DFT results

Q: What does r²SCAN give for Ba3Ag2In4 [C2/m]?
A: The shortest Ag–In bond length is 2.94 Å, the first-neighbor distance r(In–In) is 3.01 Å, the shortest Ba–In bond length is 3.44 Å and the shortest Ba–Ag bond length is 3.49 Å.

Task: estimate the r²SCAN result for monoclinic AuAgMg2As2 [Pm].
Answer: shortest Mg–Au bond length 2.67 Å, shortest Ag–As bond length 2.68 Å, shortest Au–As bond length 2.69 Å and shortest Mg–Ag bond length 2.70 Å

Q: What does r²SCAN give for tetragonal Al5NiCa [P4/mmm]?
A: The shortest Ni–Al bond length is 2.48 Å, the first-neighbor distance r(Al–Al) is 2.63 Å and the shortest Ca–Al bond length is 2.97 Å.

Q: What does r2SCAN+rVV10 give for rhombohedral Sc(HCO2)3 [R-3c]?
A: The shortest H–C bond length is 1.10 Å, the shortest C–O bond length is 1.26 Å and the shortest Sc–O bond length is 2.08 Å.

Q: What does r²SCAN give for monoclinic AuIrSr5 [C2/c]?
A: The shortest Sr–Ir bond length is 2.87 Å and the shortest Sr–Au bond length is 3.10 Å.

Q: What does r²SCAN give for La4PdCu [P4/mcc]?
A: The shortest La–Cu bond length is 3.15 Å and the shortest La–Pd bond length is 3.15 Å.

Task: estimate the r2SCAN+rVV10 result for C10H8N2S [P-1].
Answer: shortest C–H bond length 1.08 Å, shortest C–N bond length 1.33 Å, first-neighbor distance r(C–C) 1.39 Å and shortest C–S bond length 1.76 Å

Q: What does r²SCAN give for orthorhombic Ga3V12Sb [Pmmm]?
A: The first-neighbor distance r(V–V) is 2.28 Å, the shortest V–Ga bond length is 2.64 Å and the shortest V–Sb bond length is 2.73 Å.

Task: estimate the r²SCAN result for hexagonal Ga2Co3Y [P-62m].
Answer: first-neighbor distance r(Co–Co) 2.42 Å, shortest Co–Ga bond length 2.42 Å and shortest Y–Co bond length 2.78 Å

Q: What does r2SCAN+U give for monoclinic Mn3OF5 [P2/m]?
A: The shortest Mn–O bond length is 1.92 Å and the shortest Mn–F bond length is 2.07 Å.

Task: estimate the r2SCAN+rVV10 result for triclinic C4H8Br2CdO4Pb2 [P-1].
Answer: shortest H–C bond length 1.10 Å, shortest C–O bond length 1.42 Å, shortest Cd–O bond length 2.28 Å, shortest Pb–O bond length 2.33 Å and shortest Cd–Br bond length 2.64 Å

Q: What does r²SCAN give for tetragonal RuMoZr2 [P4/mmm]?
A: The shortest Zr–Ru bond length is 2.84 Å and the shortest Zr–Mo bond length is 2.87 Å.

Task: estimate the r²SCAN result for monoclinic Au3Ag2Pd4 [C2/m].
Answer: shortest Pd–Au bond length 2.80 Å and shortest Ag–Au bond length 2.84 Å

Task: estimate the r²SCAN result for NbMnFeSn [F-43m].
Answer: shortest Fe–Sn bond length 2.72 Å, shortest Mn–Sn bond length 2.72 Å and shortest Nb–Mn bond length 2.72 Å

Q: What does r2SCAN+U give for rhombohedral V2Ni2EuO8 [R-3]?
A: The shortest V–O bond length is 1.66 Å, the shortest Ni–O bond length is 2.05 Å and the shortest Eu–O bond length is 2.83 Å.

Q: What does r²SCAN give for orthorhombic In5TiSc6 [Cmmm]?
A: The shortest Sc–In bond length is 2.96 Å and the shortest Sc–Ti bond length is 3.05 Å.